Calculated properties

When Pb2Cd3STe4 (space group R3m) is calculated with GW (G0W0@r²SCAN), the computed E_g^dir is 1.994 eV.